compound  symmetry  theory  calculated band gap [eV]
In3Al3PN5  P3m1  PBEsol  0.00